| Crystal | Space group | Case | Method | Ca magnetic moment [Bohr magnetons] | Trace of the relaxation volume tensor [Å^3] | Nearest Ca–Ta separation [Å] | Nearest Ca–Al separation [Å] |
|---|---|---|---|---|---|---|---|
| Ta2AlC | P63/mmc | Ca on Al's site | DFT-r2SCAN | 0 | 10.9 | 2.94 | 3.08 |